ZrN (zirconium nitride) (Fm-3m), cleavage along the (111) plane, cleaved between atomic layers 1.32 Å apart, one surface N-terminated and the other Zr-terminated
functional: r2SCAN
remark: not checked against measurements; r2SCAN probably overstates the clean faces' magnetism
relaxed work of separation (both faces together, in the 1×1 cell): 5.67 J/m²
rigid work of separation (both faces together, unrelaxed): 9.43 J/m²
peak traction (in rigid separation): 54.7 GPa
opening at the peak traction: 0.75 Å
rigid work of separation per broken bond: 1.79 eV

Ru (ruthenium) (P6_3/mmc), decohesion at a (0001) layer of gold atoms substituting for ruthenium, 3.95 Au atoms/nm² (1 per 4 primitive surface cells), charge-neutral supercell, cleaved between atomic layers 2.13 Å apart
functional: RPBE on rescaled r2SCAN geometries
remark: not checked against measurements
relaxed work of separation (both faces together): 3.83 J/m²

ZnTe (zinc telluride) (F-43m), cleavage along the (100) plane, stepped cut, 6.12 × 6.12 Å cell
functional: PBEsol on rescaled r2SCAN geometries
remark: not checked against measurements; the clean faces are a reconstruction, which may need heat to form; may depend on the slab's thickness
relaxed work of separation (both faces together, for the lowest structure found in r2SCAN): 0.923 J/m²

Cu (copper) (Fm-3m), decohesion at a (100) layer of zinc atoms substituting for copper, 3.92 Zn atoms/nm² (1 per 4 primitive surface cells), charge-neutral supercell, cleaved between atomic layers 1.79 Å apart
functional: r2SCAN
remark: not checked against measurements
relaxed work of separation (both faces together): 3.30 J/m²

WSi2 (tungsten disilicide) (I4/mmm), cleavage along the (111) plane, C11b-type, Si/Si cleavage, interplanar distance 0.37 Å at the cut
functional: r2SCAN
remark: not checked against measurements
relaxed work of separation (both faces together, in the 1×1 cell): 5.08 J/m²
rigid work of separation (both faces together, unrelaxed): 5.68 J/m²
peak traction (in rigid separation): 41.3 GPa
opening at the peak traction: 0.6 Å
rigid work of separation per broken bond: 0.82 eV

TiC (titanium carbide) (Fm-3m), cleavage along the (210) plane, cleaved between atomic layers 0.97 Å apart, each surface terminated by both Ti and C
functional: r2SCAN+rVV10 on r2SCAN geometries
remark: not checked against measurements; may depend on the slab's thickness
relaxed work of separation (both faces together, in the 1×1 cell): 6.29 J/m²

NaCl (sodium chloride) (Fm-3m), cleavage along the (210) plane, stepped cut, 5.60 × 12.52 Å cell
functional: HSE06 on r2SCAN geometries
remark: not checked against measurements
relaxed work of separation (both faces together, for the lowest structure found in r2SCAN): 0.451 J/m²

Rh (rhodium) (Fm-3m), decohesion at a (111) layer of niobium atoms substituting for rhodium, 4.0 Nb atoms/nm² (1 per 4 primitive surface cells), charge-neutral supercell, cleaved between atomic layers 2.19 Å apart
functional: r2SCAN+rVV10 on r2SCAN geometries
remark: not checked against measurements; r2SCAN probably overstates the clean faces' magnetism
relaxed work of separation (both faces together): 5.52 J/m²